First-principles data

Calculations on a Cl atom (in BCl3HHfO2; bonded to Hf; one of 3 alike) of the adsorbed product of the step B-O-H* + HfCl4 → B-O-HfCl3* + HCl (earlier: BCl3 binds at O-H and loses Cl as HCl, then H2O replaces the grafted group's Cl with OH, releasing HCl (twice)) on α-cristobalite SiO2(101) with 4.9 single silanols per nm² (coverage 0.61 per nm²) with PBEsol ΔSCF on r2SCAN+rVV10 geometries (remark: not checked against measurements; the product may have lower forms) yield a chemical shift ΔEb of the chlorine 2p3/2 binding energy relative to chlorine bonded to hafnium in HfCl4 vapour of -1.68 eV.
With PBEsol (partly with r2SCAN force constants) + T-matrix and Boltzmann transport, we obtain for the Fe_Ge defect in zinc-blende Ge0.5Si0.5 (ordered host, 1×10²⁰ defects per cm³ in charge state 0) (remark: the same calculation in r2SCAN missed its lab check; from a small supercell, whose images affect the defect strongly; the real, disordered material conducts heat much less well) a phonon thermal conductivity degradation (T = 300 K) of 38 % and a 300 K thermal resistivity rise due to defects of 5.5 m K/kW.
With DD-r2SCAN, we obtain for the (Au_Si + In_Si) complex in diamond cubic elemental silicon (spin-polarized, total moment 1 μB at charge state +1 and 2 μB at charge state 0) (remark: the spin is unsure; such barriers missed their lab check, and real ones can be far lower) an activation barrier for capture of a hole at charge 0, Marcus model of 0.07 eV.
Calculations on a knocked-on oxygen atom in hafnium(IV) oxide (monoclinic baddeleyite structure, axes a < b < c, β = 99°, bonded to 4 Hf, 192-atom cell at 0 K, kicked along [1 0.07 0.37], 61° from pointing at a bonded neighbour, on a line that passes 0.9 Å from the O atom 2.8 Å ahead, one trajectory after a recoil of 27.1 eV) with PBEsol on r2SCAN geometries (remark: not checked against measurements) yield a stored energy of the relaxed damage of 4.90 eV.
Calculations on the W_Zr defect in ordered Hf0.5Zr0.5O2 in P21 (atomically ordered alloy, each species in equilibrium with its pure elemental phase) with rev-vdW-DF2 with HSE06 band edges (remark: not checked against measurements) yield an energy of defect formation with the Fermi level at the gap centre of 4.94 eV and an equilibrium charge state for a mid-gap Fermi level of 2 e.
With r2SCAN+rVV10, we obtain for Al-substituted m-phase HfO2 (P21/c) with an Al cation fraction of 18.8% and a compensating O-vacancy fraction of 4.69% (zero external stress, random alloy modelled by one Hf26Al6O61 SQS) (remark: not checked against measurements) a pseudocubic lattice parameter, shortest axis of 5.063 Å, an intermediate-length cell edge in the pseudocubic setting of 5.074 Å and a longest edge of the pseudocubic cell of 5.246 Å.
Calculations on the Σ3 (112)[1-10] symmetric tilt grain boundary in CsCl-type RuAl with RPBE (remark: not checked against measurements) yield a W_sep (work of separation) of 4.15 J m⁻².
Calculations on an O atom (neighbours Ga at 1.81 Å (which has 4 O), In at 2.11 Å (5 O), In at 2.16 Å (5 O); 2.61 Å from the defect) at an O vacancy holding one H (charge +1; as H on metal; the missing O was bonded to 1 In and 3 Ga; nearest metals Ga at 1.8 Å, In at 2.0 Å, Ga at 2.5 Å, Ga at 2.7 Å and Ga at 3.0 Å) in a-In-Ga-O (cation ratio In:Ga = 1:1) with r²SCAN (remark: such values missed their lab check; a learned potential made the glass) yield a ¹⁷O quadrupolar coupling constant C_Q of 5.84 MHz and an asymmetry parameter η of the electric field gradient tensor of 0.67.
With PBEsol ΔSCF on r2SCAN+rVV10 geometries, we obtain for a surface Ir atom (bonded to 9 Ir, and to N of the adsorbate; 1.0 Å below the adsorbate-free surface's top heavy atom; one of 2 alike) beside intact adsorbed Hf(NMe2)4 on (111) surface of iridium with 25% of its fcc hollows occupied by oxygen in a 2×2 superstructure (coverage 0.98 × 10¹⁴ cm⁻²) (remark: its lab check passed, but had no case like this) an Ir 4f7/2 core-electron binding energy (CEBE) from EF on a scale anchored to one measured line of 60.47 eV and an Ir 4f7/2 core-level shift with respect to the substrate line of -0.33 eV.
Calculations on interstitial Cl in amorphous In-Ga-Zn-O with an In:Ga:Zn atomic ratio of 1:3:2 (charge -1, as a chloride ion, with Cl bonded to Zn at 2.56 Å, In at 2.56 Å, Zn at 2.65 Å, Zn at 2.74 Å) with r²SCAN (remark: a learned potential made the glass) yield a highest defect-mode frequency in the harmonic, fixed-host approximation of 221 cm⁻¹ and a Bader charge of that Cl of -0.66 e.
Calculations on the Sn_Ga defect in IGZO in R3m with r2SCAN with HSE06 band edges (remark: a further charge may be stable; this method missed its lab check) yield an upper limit of the stable charge-state range of 1 e and a minimum stable charge state of 0.00 e.
With r2SCAN+rVV10, we obtain for a full inhibitor layer of pentanenitrile (bound by BuCN → C5H8N* + ½ H2) on clean Mo(110) (grafting density 2.6 molecules/nm², 1.54 nm² simulation cell) an electronic work function (eWF) of 3.39 eV.
With r2SCAN+rVV10, we obtain for the reaction Mo(cht)(CO)3 → Mo(cht)(CO)2* + CO (Mo(cht)(CO)3 = tricarbonyl(cycloheptatriene)molybdenum) on β-Si3N4(0001) with 6.0 OH and 6.0 NH per nm² (1.50 nm² cell) (remark: the slab has a lower form) a bond distance of the new Mo-O bond in the final state of 2.28 Å.
With ωB97M-V//ωB97X-D3(BJ), we obtain for the gas-phase ligand exchange Ir(CH2CHCHCH2)Cp + AlH3 → IrH(CH2CHCHCH2) + AlH2Cp (remark: not checked against measurements) a ΔH of reaction at 298 K of 164.3 kJ/mol, a ΔG_rxn (100 °C, 1 bar) of 145.0 kJ/mol, a ΔG_rxn (200 °C, 1 bar) of 139.8 kJ/mol, a ΔG_rxn (300 °C, 1 bar) of 134.5 kJ/mol and a ΔG_rxn (400 °C, 1 bar) of 129.3 kJ/mol.
Calculations on the gas-phase dissociation Mg(O2CH) → Mg + O2CH with B2GP-PLYP-D3(BJ)//ωB97X-D3(BJ) (remark: not checked against measurements) yield a ΔE_diss(0 K) of 3.88 eV.
With GGA-PBEsol, we obtain for diffusion of interstitial hydrogen in WC-type tantalum(III) nitride (path: the lowest for long-range travel along one line) (remark: not checked against measurements) a migration barrier Em of 1.54 eV, a migration volume (positive if pressure raises the barrier) of -0.4 Å3, a dE_m/dε for in-plane biaxial strain, (001) plane (ε > 0 in tension) of 96 meV/%, a minimum strain derivative of the migration barrier over orientations, uniaxial stress along [100] (tensile strain positive) of 1 meV/% and a max. dE_m/dε over orientations (uniaxial stress ∥ [100], tensile ε > 0) of 50 meV/%.
Calculations on AlH2(N(CH3)3) adsorbed on the Rh (111) facet with RPBE//rev-vdW-DF2 (remark: the same calculation in rev-vdW-DF2 missed its lab check) yield a reaction energy to form it from solid aluminum and gaseous CH4, NH3 and H2 of 0.82 eV.
Calculations on lutetium-doped tetragonal ZrO2 (space group P42/nmc) with Lu on 6.25% of its cation sites and compensating vacancies on 1.56% of its O sites (zero external stress, random alloy modelled by one Zr30Lu2O63 SQS) with GGA-PBEsol (remark: not checked against measurements) yield an ε∞ (mean) of 5.51.
Calculations on C in Fd-3m (under a constant hydrostatic tension of 2 GPa, in tension along [111], other stresses relaxed, stress and strain counted from the hydrostatic state) with r²SCAN yield a ΔH at tensile strain ε = 13.8% of 273.8 meV per atom and a ΔH at tensile strain ε = 15% of 307.6 meV per atom.
With RPBE on r2SCAN+rVV10 geometries, we obtain for a shorted capacitor of wurtzite Al0.67Sc0.33N (0001) between Pt(111) electrodes (8 cation planes thick, ordered alloy with zigzag chains of the rarer cation, fcc Pt strained to fit the film, abrupt single-domain model, with Si in place of all the outermost cations at its top interface, polarized away from the top interface) (remark: the same calculation in HSE06 missed its lab check) an electron injection barrier at the electrode from which the polarization points away of 1.55 eV, an electron barrier height for polarization directed toward the interface of 1.89 eV, a Φp (P pointing away from the interface) of 1.29 eV and a hole Schottky barrier height with polarization pointing toward the interface of 0.96 eV.
Calculations on RuO4 adsorbed on a full inhibitor layer of ethanol (bound by EtOH → C2H5O* + ½ H2; 4.7 per nm²), less one molecule per cell, on bare Cu(111) (1.48 nm² cell) with transition-state theory on r2SCAN+rVV10 (remark: not checked against measurements; the inhibitors move aside, over an unknown barrier; with estimated vibrations) yield an Arrhenius activation energy Ea,des for desorption of the intact molecule, T = 250 °C of 3.77 eV, a lg(A/s⁻¹) for desorption of the undissociated molecule, T = 250 °C of 17.0, a log10(k_des/s⁻¹) for molecular desorption at 150 °C of -27.9, a log10(k_des/s⁻¹) for molecular desorption at 250 °C of -19.3 and a log10(k_des/s⁻¹) for molecular desorption at 350 °C of -13.5.
Calculations on H2O adsorbed on a full inhibitor layer of ethanol (bound by EtOH → C2H5O* + ½ H2; 5.7 per nm²) on clean Ru(0001) (simulation cell cross-section 1.57 nm²) with r2SCAN+rVV10 (remark: includes a rearrangement of the surface) yield a difference in cell dipole moment, after minus before adsorption (positive if its positive end points outward) of -0.06 e Å, a Δφ on adsorption of 0.06 eV, a ZPE correction to the adsorption energy of 0.04 eV and a ΔS_ads^harm at 250 °C, 1 bar of -160 J/(mol K).
With DD-PBE0 on HSE06 geometries, we obtain for C on Al's site next to interstitial O in alpha-Al2O3 in R-3c (charge 0, spin 1/2, about C1 symmetry, nucleus: Al with 6 O at 1.81 to 2.08 Å, 1.88 Å from the atom with the most spin) (remark: this charge is never the stable one) a ²⁷Al nuclear quadrupole coupling constant (NQCC) of -6.28 MHz and a spin density integrated over the atom's Voronoi cell of -0.004 electrons.
Calculations on the reaction H2 → H* + H* (dissociative adsorption) on clean W(110) (periodic surface cell, 1.13 nm²) with r2SCAN+rVV10 yield a q_Bader of the reacting W atom at the TS of 0.20 e.